DFT results

[r2SCAN] Zr6CN5 in P-3m1, neutral Zr vacancy (site 2 of 3), 36-atom cell, from the pure elements: ΔEf = 3.2 eV
[PET-OMAD-S (machine-learned potential)] PdSeS in P2_1/c: lowest optical-branch frequency at the BZ center (negative for an imaginary mode) = 22.43 cm^-1